Y$_2$Ag$_2$Te (P$\bar{6}$m2) was studied in PBEsol (remark: without LO-TO splitting), where its maximum zone-center phonon frequency (no LO-TO splitting) equals 214 cm-1.
Within HSE06, Y$_2$ZrAl$_6$ (P6/mmm) is found to have a density of states N(E) averaged over approximately E$_F$ ± 0.2 eV of 0.268 states/eV per atom.